We ran ωB97M-V//ωB97X-D3(BJ) on gaseous CF3Br (name: bromotrifluoromethane) (remark: not checked against measurements) and found that its adiabatic electron affinity is 0.79 eV.
We ran DFT-r2SCAN on a Ti_Si center in tungsten disilicide [I4/mmm] (rich limits set by the pure elements or spontaneous vacancies, ignoring other compounds) (remark: not checked against measurements; may not be converged with the cell's size) and found that its solution energy of Ti under W-rich conditions, relative to bulk Ti is 0.43 eV and its solution energy of Ti under Si-rich conditions, relative to bulk Ti is 0.89 eV.
When substitutional Ru on the Pt site in freestanding 1T-PtS2 monolayer is calculated with r2SCAN+rVV10, the charge state with the lowest formation energy at midgap EF is 0.00 e.
When an O atom (in C5HF6O2; bonded to C, and to In of the surface) of reacted hexafluoroacetylacetone (enol) (split into C5HF6O2 (on In and Zn) and H (on O)) on bare amorphous InGaZnO4 (coverage 0.86 per nm²) is calculated with PBEsol ΔSCF on r2SCAN+rVV10 geometries (remark: its lab check passed, but had no case like this; one small patch, and a learned potential made the glass; other products may be lower), the binding energy Eb of the oxygen 1s level with respect to the vacuum level of the surface without adsorbates (calibrated to one measured line) is 538.10 eV and the O 1s BE shift from the substrate signal is 2.01 eV.
When the band of the wag of NH2 bonded to Ga (mixed with the torsion of NH3 bonded to Ga; the 2nd highest in wavenumber of 3 such; 3 modes per cell) on GaN(0001) with a full mixed monolayer on the first-layer Ga atoms (75% NH2, 25% NH3) (1.0 nm² cell) is calculated with r2SCAN+rVV10 (remark: the slab has an unscreened polarization field), the share of the assigned vibration in the band is 60 %.
When one Sn atom on free-standing monolayer 1T-SnS2 with one S vacancy in the upper face (where it lands from below) is calculated with r2SCAN+rVV10, the electrons lost by Sn according to Bader charge analysis is 1.08 e, the Hirshfeld spin moment of Sn is 0.00 μ_B, the total magnetic moment is 0 μ_B and the distance of closest approach between Sn and S atoms is 2.51 Å.
When the reaction N2H4* → 2 NH2* on Ru(0001) precovered with 1.3 PhEt per nm² (1.59 nm² cell, PhEt: ethylbenzene) is calculated with harmonic transition-state theory on RPBE//rev-vdW-DF2, the log10 of the forward rate constant in s⁻¹ at 200 °C is 10.4, the log10 of the forward rate constant in s⁻¹ at 300 °C is 10.9, the log10 of the forward rate constant in s⁻¹ at 400 °C is 11.3 and the log₁₀(k_−1/s⁻¹), reverse step, per site with θ = 1 for each reacting adsorbate, T = 300 °C is -4.5.
We ran scalar-relativistic r2SCAN on a neutral Kr atom interacting with a neutral Rb atom in vacuum (lowest electronic state found) and found that its HOMO energy at 3.5 Å is -2.36 eV and its HOMO energy at 3.75 Å is -2.39 eV.
When an unsupported (001) slab of rutile TiO2 (space group P42/mnm) containing 7 cation layers (bare) is calculated with PBEsol on r2SCAN+rVV10 geometries (remark: not checked against measurements), the surface energy γ (mean of both faces) is 1.55 J/m2 and the absolute vacuum-level difference between the two surfaces is 0.00 eV.
We ran r2SCAN-D4//ωB97X-D3(BJ) on the gas-phase ion-pair formation e⁻ + HfCl3(NEt2) → HfCl3⁻ + NEt2⁺ (rearranged) + e⁻ (remark: not checked against measurements) and found that its thermodynamic energy threshold E_thr at 0 K is 8.18 eV.
When a Hf atom (bonded to 5 O at 2.01 to 2.11 Å; 3.6 Å into the amorphous HfO2 from the interface) in a stack of HfO2/Si(001) is calculated with r2SCAN ΔSCF on HSE06 geometries (remark: atoms' shifts narrowly missed their lab check; one small model of the interface; a final state kept from drawing electrons into an empty level; the frozen core made Hf's shifts 21% too large in test molecules), the ΔEB(Hf 4f) referenced to the average line position inside the a-HfO2 layer is 0.36 eV.
We ran HSE06-D3(BJ)//r2SCAN+rVV10 on the reaction H* + Cl* → HCl(g) (recombinative desorption) at neighbouring atoms of two dimers in one row (Si-H and Ge-Cl) on Si(001)-(2×1) with all other surface sites capped by H (2.36 nm² cell) (remark: not checked against measurements) and found that its reaction energy with products at infinite separation is 2.70 eV, its reaction energy ΔE before by-product desorption, products adsorbed is 2.62 eV and its desorption energy of the gaseous product is 0.08 eV.
We ran r2SCAN+rVV10 on an F atom (bonded to 3 Mo of the surface) of reacted SF6 (split into F3S (on O) and 3 × F (on Mo)) on Mo(110) with half a monolayer of O adsorbed at three-fold hollows in a (2×1) pattern (coverage 0.89 per nm²) (remark: other products may be lower) and found that its shortest F–Mo_surf bond distance is 2.09 Å, its maximum F–Mo bond distance to the substrate is 2.37 Å and its height above the topmost non-hydrogen atom of the adsorbate-free surface is 0.3 Å.
When HfI4 adsorbed on bare Co(0001) surface (0.84 nm² cell) is calculated with transition-state theory on optB88-vdW//r2SCAN+rVV10 (remark: not checked against measurements), the Arrhenius activation energy of molecular desorption at 250 °C is 3.75 eV, the decadic logarithm of the molecular desorption rate constant in s⁻¹ at 150 °C is -27.3, the decadic logarithm of the molecular desorption rate constant in s⁻¹ at 250 °C is -18.8, the decadic logarithm of the molecular desorption rate constant in s⁻¹ at 350 °C is -13.0 and the decadic logarithm of the molecular desorption rate constant in s⁻¹ at 450 °C is -8.8.
When interstitial Si in 2H-MoS2 [P63/mmc] is calculated with r2SCAN+rVV10 with HSE06 band edges (remark: a lower state may be missing; such peaks were too low in GaN), the Eem (radiative h⁺ capture, initial charge +1) is 0.80 eV.
When an In atom (neighbours O at 2.11, 2.12, 2.12 and 2.18 Å; nearest metal In at 3.17 Å; 3.79 Å from the defect) at an O vacancy holding one H (charge 0; as H on metal; the missing O was bonded to 1 In, 1 Ga and 1 Zn; nearest metals Zn at 1.9 Å, Ga at 1.9 Å, In at 2.2 Å, Ga at 3.3 Å and Ga at 3.8 Å) in amorphous In-Ga-Zn-O (In:Ga:Zn = 3:2:1) is calculated with HSE06 on r2SCAN geometries (remark: not checked against measurements; a learned potential made the glass; this method's Ga and In couplings were 30 to 70% too small in two measured radicals; the isotropic part lacks core polarization; this form is never the stable one in HSE06), the A_iso(¹¹⁵In) is 1895 MHz, the principal ¹¹⁵In hyperfine coupling constant of least magnitude is 1838 MHz, the principal ¹¹⁵In hyperfine coupling constant of intermediate magnitude is 1841 MHz and the principal value of A(¹¹⁵In) with the largest magnitude is 2005 MHz.
When SiO* dissociation to O* and Si* on the Al/Co-terminated CoAl(110) surface is calculated with r2SCAN+rVV10//rev-vdW-DF2 (remark: not checked against measurements; the slab's lower magnetic state isn't used), the reaction energy relative to isolated adsorbed species, without coadsorbate interactions is -0.12 eV.
We ran ωB97M-V//ωB97X-D3(BJ) on gaseous GeH3(OMe) (name: methoxygermane) and found that its O(2p) character of the hole left by vertical ionisation is 70 %, its H(1s) character of the hole left by vertical ionisation is 24 %, its C(2p) character of the hole left by vertical ionisation is 4 % and its RMS radius of the vertically ionized orbital is 1.5 Å.
We ran DFT-r2SCAN on interstitial H in a non-crystalline In-Ga-Zn mixed oxide (In:Ga:Zn = 3:1:2 by moles of metal) (charge -1, as a hydroxyl whose O is bonded to Ga at 1.94 Å, In at 2.26 Å, with the next O 2.06 Å from H) (remark: a learned potential made the glass; this method's wavenumbers just missed their lab check) and found that its harmonic ν(O-H) is 3554 cm⁻¹, its bond length d(O-H) is 0.975 Å and its net charge on H by Bader partitioning is 0.59 e.
We ran ωB97M-V//ωB97X-D3(BJ) on gaseous SnH2(py) (name: dihydrido(pyridine)tin) (remark: not checked against measurements) and found that its vertical ionization energy is 7.38 eV, its adiabatic ionization energy is 6.83 eV, its vertical electron affinity (VEA) is 0.21 eV, its adiabatic electron affinity is 0.61 eV and its anion VDE is 0.86 eV.
When Si on Hf's site next to a vacancy of O in HfZrO4 [Pc] (an ordered alloy, in its lowest form at each charge) is calculated with DD-r2SCAN (remark: not checked against measurements), the relaxation volume of the defect with charge 0 is 5.0 Å³, the slope of the defect formation energy versus biaxial strain in the (001) plane (tensile positive) for charge state 0 is -57 meV/% and the dE_f/dε (uniaxial stress ∥ [100], tensile ε > 0, q = 0) is -40 meV/%.
We ran harmonic transition-state theory on rev-vdW-DF2 on the elementary step CH3N(CH)CH3* + * → CH3N(CH)CH2* + H* on Cu(111) (remark: this method missed its lab check on barriers) and found that its log10 of the forward rate constant in s⁻¹ at 200 °C is 2.8, its log10 of the forward rate constant in s⁻¹ at 300 °C is 4.4, its log10 of the forward rate constant in s⁻¹ at 400 °C is 5.6 and its log₁₀(k_−1/s⁻¹), reverse step, per site with θ = 1 for each reacting adsorbate, T = 300 °C is 8.5.
We ran r2SCAN+rVV10 on rescaled rev-vdW-DF2 geometries on Cu substituting for one Mo atom at a depth of 3.1 Å in Si-terminated tetragonal MoSi2(112) (remark: the same calculation in rev-vdW-DF2 missed its lab check on pure metals) and found that its substitution energy of Cu for Mo relative to bulk Cu and bulk Mo is 2.68 eV and its solute segregation energy (zero at the corresponding site 5.0 Å deep, negative where this site is more stable) is -0.53 eV.
We ran transition-state theory on r2SCAN-D4//ωB97M-V on the gas-phase reaction Ge(acac)2 + H2O → Ge(OH)(acac) + Hacac (acac: acetylacetonato) (remark: not checked against measurements; the barrier from the reactants' complex may be much higher) and found that its log10 of the effective first-order rate constant in s⁻¹ for 100 Pa of coreactant at 200 °C is -0.1, its log10 of the effective first-order rate constant in s⁻¹ for 100 Pa of coreactant at 300 °C is 0.4 and its log10 of the effective first-order rate constant in s⁻¹ for 100 Pa of coreactant at 400 °C is 0.7.